DFT results

According to r²SCAN, tetragonal Ca₃HgGe [No. 129] has a r.m.s. velocity on the Fermi surface of 5.05 10⁵ m/s and an intermediate-to-minimum plasma frequency ratio of 1.7.
At the a learned potential, Reuss's bound at 300 K, on a structure that the potential relaxed and DFT didn't level, Pr2MgCu2Ag4 [C2/m] shows a MLFF Reuss bound on the bulk modulus at T = 300 K of 73.7 GPa.